With DFT (LDA), we obtain for antipolar Pbca-HfO$_2$ with 12.5% of the host cations replaced by cerium (stress-free, one quasi-random Hf28Ce4O64 cell) (remark: not checked against measurements) an energy relative to the polar Pca21 phase of -7.7 meV per formula unit. Calculations on Zn on Si's site next to interstitial C in diamond cubic Si (Fd-3m) (charge -1, spin 1/2, about C2v symmetry, nucleus: C with 2 Si at 1.79 to 1.80 Å and 1 Zn at 1.94 Å, part of the defect and with the most spin) with r²SCAN on HSE06 geometries (remark: a lower, rearranged state exists; in a test radical the isotropic part was over 25% off the all-electron value) yield an isotropic ¹³C hyperfine coupling a of 108 MHz and an axial ¹³C hyperfine coupling b (A∥ = a + 2b) of 50.3 MHz.